Within r2SCAN meta-GGA, P at the bcc Mo Σ5 (310)[001] symmetric tilt GB (preferred interstitial site, areal solute density 1/0.78 nm⁻²) (remark: this method missed its lab check) is found to have a segregation energy relative to a substitutional site in bulk Mo (negative = favorable segregation) of -1.62 eV.